Computed values

At the harmonic transition-state theory on rev-vdW-DF2 level, the reaction Rh(acac)(cod)* → Rh(CH3C(O)CHC(CH2)O)(cod)* + H* on Rh(111) precovered with 3.8 NH per nm² (1.57 nm² cell, acac: acetylacetonate, cod: 1,5-cyclooctadiene) (remark: this method missed its lab check on clean surfaces' barriers; the barrier may be too high, as the path starts above the reactants' lowest state; any barrier to entering the layer is left out; may be too fast, as any rise to the separated fragments isn't counted) shows a log10 of the reaction probability per collision from the gas (300 °C, if the layer doesn't block it) of 0.0.
According to DFT-HSE06, the Ta_Mo-V_S defect pair in a free-standing 2H-MoS2 monolayer (remark: such values missed their lab check) has a transition level above valence band (+1/0) of -0.17 eV, a transition level below conduction band (+1/0) of 2.40 eV, a transition level relative to the vacuum level (+1/0) of -6.55 eV, a transition level above valence band (0/-1) of 0.84 eV, a transition level below conduction band (0/-1) of 1.38 eV and a transition level relative to the vacuum level (0/-1) of -5.53 eV.
According to r2SCAN-D4//ωB97X-D3(BJ), gaseous Ir(SiH3) (name: (silyl)iridium) (remark: not checked against measurements) has a vertical ionization energy of 8.61 eV, an adiabatic ionization energy (the cation is rearranged) of 7.10 eV, a vertical electron affinity of 1.74 eV, an adiabatic electron affinity of 1.91 eV and an anion vertical detachment energy of 1.98 eV.
According to ωB97M-V//ωB97X-D3(BJ), dissociative ionization of gaseous ZrCl4(PH3) to ZrCl4⁺ + PH3 + 2e⁻ by electron impact (remark: not checked against measurements) has a thermochemical threshold energy at 0 K of 11.67 eV.
According to DFT-HSE06, B substituting for the Si atom at a dangling-bond site (three C back bonds) near the interface between SiO2 and the polar faces of 4H-SiC (at a depth of 0.8 Å in 4H-SiC, measured from interface 1 between its Si face (0001) and SiO2) (remark: one site in one model; one charge is only metastable; this method missed its lab check) has a transition level above valence band of 4H-SiC (0/-1) of 3.23 eV and a transition level above valence band of 4H-SiC (-1/-2) of 3.83 eV.
According to DFT-r2SCAN, the 12 O atoms (those within 4 Å of the defect) at an O vacancy (charge +2; the missing O was bonded to 2 In and 1 Ga; nearest metals In at 2.1 Å, In at 2.2 Å, Ga at 2.2 Å, In at 3.2 Å and In at 3.9 Å) in amorphous 4:1:1 indium-gallium-zinc oxide (remark: not checked against measurements; a learned potential made the glass; without the cell's charged background, about 0.2 eV higher per unit of positive charge) has a mean initial-state O 1s binding-energy shift (relative to the same atoms without the defect) of 0.29 eV.
According to binary-encounter-Bethe (BEB) theory on Hartree-Fock orbitals with an ωB97M-V threshold, gaseous CH2FCl (name: chlorofluoromethane) (remark: not checked against measurements) has a total electron-impact ionization cross section at 100 eV of 6.24 Å², a total electron-impact ionization cross section at 200 eV of 5.19 Å², a total electron-impact ionization cross section at 500 eV of 3.16 Å² and a total electron-impact ionization cross section at 1000 eV of 1.95 Å².
At the DFT-HSE06 level, LaZn4 (No. 63) (r2SCAN-optimized geometry with lattice parameters c < a < b) shows a mean Fermi velocity of 6.01 ×10⁵ m/s.
At the RPBE//r2SCAN+rVV10 level, the reaction O-H* + SnMe4 → O-SnMe3* + CH4 (first ligand exchange) on hydroxylated bixbyite In2O3(111) surface with a bridging OH density of 3.4 nm⁻² (1.78 nm² slab cell) (remark: r2SCAN+rVV10 missed its lab check on barriers) shows an activation barrier (from the adsorbed state) of 1.49 eV, a transition-state energy (relative to the separated reactants) of 1.85 eV, a reverse barrier (from the adsorbed products) of 1.57 eV and an overall barrier (largest rise from any state to a later one, desorption included) of 1.85 eV.
At the DFT-r2SCAN level, C(i) in Al2Sc (No. 227) (remark: not checked against measurements) shows a formation energy relative to that of C's most stable site (extreme Al-rich limit, where a native defect costs no energy) of 0.00 eV, a formation energy relative to that of C's most stable site (extreme Sc-rich limit, where a native defect costs no energy) of 0.00 eV and a formation energy relative to that of C's most stable site (chemical potentials midway between their two extremes) of 0.00 eV.
According to r2SCAN+rVV10, SiCl4 on AlN(0001) with the top Al atoms 75% NH2- and 25% NH3-covered (coverage 1.00 per nm², reacted: split into SiNH2Cl3 (with NH2 from the surface, unbound) and Cl (on Al), 1 Si-Cl bond opened) (remark: not checked against measurements; the slab has an unscreened polarization field; other products may be lower) has a reactive adsorption energy from the gas (negative if exothermic) of -1.38 eV.
At the ωB97M-V//r2SCAN+rVV10 level, the reaction Hf* + Hacnac(g) → Hf(acnac)* + H* (on O) (acnac = 4-iminopent-2-en-2-olate) at a top Hf atom (originally bonded to 6 O) on clean (-111) facet of m-HfO2 (lateral cell area of 1.31 nm²) (remark: not checked against measurements) shows a reaction energy of the ligand's uptake of -2.74 eV.
According to DFT-r2SCAN, SiGe (F-43m) with P replacing 0.926% of the Si atoms (2.2×10²⁰ cm⁻³) (neutral dopants arranged periodically in an ordered alloy, fixed undoped r2SCAN cell, without spin-orbit interaction) (remark: not checked against measurements) has a Fermi level above the conduction band edge (undoped host with as many electrons in rigid bands) of 0.105 eV and a density of states at the Fermi level (undoped host with as many electrons in rigid bands) of 3.1e+21 per eV per cm³.
At the HSE06 (partly with r2SCAN force constants) + T-matrix and Boltzmann transport level, Bi on As's site in zinc-blende GaAs (F-43m) (neutral, 1e20 defects/cm³) (remark: the same calculation in r2SCAN missed its lab check) shows a mean phonon-defect scattering rate from the mass change alone (0.5 THz) of 0.041 ns⁻¹, a mean phonon-defect scattering rate from the mass change alone (1 THz) of 1.0 ns⁻¹, a mean phonon-defect scattering rate from the mass change alone (1.5 THz) of 15 ns⁻¹, a mean phonon-defect scattering rate from the mass change alone (2 THz) of 62 ns⁻¹, a mean phonon-defect scattering rate from the mass change alone (3 THz) of 18 ns⁻¹ and a mean phonon-defect scattering rate from the mass change alone (4 THz) of 15 ns⁻¹.
At the r2SCAN+rVV10 level, copper (100) surface, bare before adsorption, with 3.9 × 10¹⁴ O atoms/cm² adsorbed (lateral cell area of 1.01 nm²) (remark: from a provisional projection) shows a mean ICOHP of the intact back bonds to Cu before the modification (surface Cu bonded to 1 O of the added atoms) of -0.91 eV and a mean ICOHP of the intact back bonds to Cu after the modification (surface Cu bonded to 1 O of the added atoms) of -0.81 eV.
At the HSE06 on r2SCAN geometries level, an extra Bi atom in organosilicate glass (SiCOH) with CH2 as a quarter of its bridges (Fermi level at mid-gap) (remark: not checked against measurements; the glass is a bond-switching model) shows a most stable charge state of 0.00 e.
According to harmonic transition-state theory on r2SCAN+rVV10//rev-vdW-DF2, Al(N(CH3)2)2F* → Al(N(CH3)2)F* + N(CH3)2* on the Al-terminated Al3Ta(110) surface (remark: the same calculation in rev-vdW-DF2 missed its lab check on barriers) has a log10 of the forward rate constant in s⁻¹ (200 °C) of 2.0, a log10 of the forward rate constant in s⁻¹ (300 °C) of 4.0, a log10 of the forward rate constant in s⁻¹ (400 °C) of 5.4, a log10 of the backward rate constant in s⁻¹ (300 °C, per site at unit coverages) of 7.9 and a log10 of the reaction probability per collision from the gas (300 °C) of 0.0.
According to DFT-r2SCAN, RuAl (No. 221) ((111) equi-biaxial tensile straining with free Poisson relaxation perpendicular to the plane) (remark: run without spin, though a magnetic state lies lower at the highest stress; past the first instability in r2SCAN) has a volume change (at 22% biaxial strain) of 38.6 % and a volume change (at 24% biaxial strain) of 42.5 %.
According to DFT-r2SCAN, F_i defect in amorphous In-Ga oxide, cation ratio In:Ga = 1:5 (q = -1, Ga–F–In bridging fluoride, 1.98 Å to Ga and 2.23 Å to In) (remark: a learned potential made the glass) has a highest harmonic wavenumber of the defect's atoms, with the host held of 369 cm-1 and a Bader charge of that F of -0.79 e.
According to transition-state theory on r2SCAN+rVV10, Ir/Ir(111), single adatom at a B-type step with alternating Ir and Cu edge atoms (remark: this method missed its lab check on barriers; the adatom is metastable, as it's lower once it enters or rearranges the surface; the added element's arrangement is assumed) has a rate per path of descending the step by a hop (25 °C) of 1.7e-10 s⁻¹, a rate per path of descending the step by a hop (100 °C) of 4.7e-06 s⁻¹, a rate per path of descending the step by a hop (250 °C) of 0.56 s⁻¹ and a rate per path of descending the step by a hop (400 °C) of 360 s⁻¹.
At the DFT-PBEsol level, the band of the symmetric N-H stretch of NH2 bonded to Mo (one mode per cell) at the reacting site after the step O-MoCl4* + NH3 → O-MoCl3(NH2)* + HCl (earlier: MoCl5 binds at O-H and loses Cl as HCl) on alpha-cristobalite SiO2 (101) surface carrying 4.9 × 10¹⁴ single silanols/cm² (lateral cell size 1.6 nm²) (remark: not checked against measurements; the product may have lower forms) shows an infrared intensity (per cell, field normal to the surface) of 2.8 km/mol.
At the r2SCAN-D4//ωB97X-D3(BJ) level, the gas-phase dissociative ionization e⁻ + Si(O)Me → SiMe + O⁺ + 2 e⁻ (remark: not checked against measurements) shows a thermochemical threshold energy at 0 K of 20.00 eV.
At the PBEsol + Boltzmann transport level, Hf-terminated CuAl2-type Hf2Si(110) with a flat, clean surface (cut with its top layer 0.87 Å above the next (Si) layer, primitive surface cell) (remark: the same calculation in r2SCAN missed its lab check on pure metals) shows a diffuseness 1 - p of electron scattering (share of drift momentum lost, 0 if specular) of 0.270, an added resistivity times thickness per surface of a thick film (averaged over current directions) of 8.47 μΩ cm nm, an added resistivity times thickness per surface of a thick film (current along [001]) of 4.89 μΩ cm nm, an added resistivity times thickness per surface of a thick film (current along [1-10]) of 12.06 μΩ cm nm, a diffuseness 1 - p of electron scattering (share of drift momentum lost, 0 if specular) (before relaxation) of 0.243 and an added resistivity times thickness per surface of a thick film (if it were fully diffuse) of 31.39 μΩ cm nm.
According to r2SCAN+rVV10, the reaction FC6H4NH2 → C6H5FN* + H* (by N-H scission) on a-Al2O3 with a surface OH coverage of 7.2 per nm² (lateral cell area: 1.11 nm²) (remark: one patch of a glass that a learned potential made; the slab has a lower form) has a H-O distance at the transition state (a bond that the reaction forms) of 1.14 Å, a N-Al distance at the transition state (a bond that the reaction forms) of 1.91 Å, a N-H distance at the transition state (a bond that the reaction breaks) of 1.46 Å and a lower bound on the transition state's imaginary frequency of 642 cm-1.
According to r2SCAN-D4//ωB97X-D3(BJ), the appearance of Cl⁺ from gaseous RuO2Cl2 under electron impact (co-products: RuO2Cl + 2 e⁻) (remark: not checked against measurements) has a thermochemical threshold energy at 0 K of 15.57 eV.
According to r2SCAN+rVV10 on rev-vdW-DF2 geometries, an ordered monolayer of the phosphonic acid C12H11O3P (R-PO(OH)2 → RPO3H* + H*, R = biphenyl-4-yl, H* on a surface anion) on pristine (001) facet of monoclinic-phase WO3 (remark: not checked against measurements; a small difference, which magnifies errors; at one density or more, protons moved, so the layer isn't quite the equation's product) has a reaction energy per added molecule (on going from 1.84 to 3.69 per nm², negative if favourable) of -3.0 eV.
According to r2SCAN+rVV10, the etch reaction CoCl2(s) + CH3CN(g) → CoCl2(CH3CN)(g) of CoCl2 in its bulk form (R-3m) has an overall reaction energy per atom removed of 1.29 eV.
According to DFT-HSE06, a Zn(Si)-V(Si) pair in Si (energetically preferred configuration in each charge state) (remark: the spin is unsure; it may have changed its form) has a transition level above the valence band top at a hydrostatic volume change of -1.5% (-1/-2) of 0.976 eV and a transition level above the valence band top at -1% strain under uniaxial stress along [110] in the most favourable orientation (-1/-2) of 0.904 eV.
At the LAK on r2SCAN geometries level, an In atom (bonded to 6 O at 2.06 to 2.26 Å) in amorphous InGaZnO4 of low density (5.53 g/cm³) (defect-free, quenched sample 3) (remark: such values missed their lab check, which had only other elements; a learned potential made the glass) shows a quadrupole coupling C_Q of ¹¹⁵In of 168 MHz.
According to B3LYP-D4/C-PCM with no outer waters, aqueous [ZrCl3(OH)(H2O)2] (distorted octahedral, singlet) has a O-H bond length of the most positive H of 0.972 Å, a zero-point energy of 166.8 kJ/mol and a coordination number of Zr of 6.
At the DFT-r2SCAN level, Gd-substituted wurtzite Al0.75Sc0.25N (16.7% cation-site substitution) (stress-free, Al28Sc12Gd8N48 SQS supercell, one configuration) (remark: the same calculation in HSE06 missed its lab check; 4f levels left out) shows a theoretical band gap (counting any defect levels) of 3.27 eV.
At the r2SCAN-D4/SMD//B3LYP-D4 level, the aqueous cleavage of the Si-Si bond of SiH2(OH)-SiH2OH (a cluster model of silicon) by HF (3 further explicit waters, etchant at 1 mol/L, associative path) (remark: this method missed its lab check; the change with temperature is unreliable) shows a log10 of the Eyring rate per bond in s⁻¹ (80 °C, 1 mol/L of etchant) of 0.6.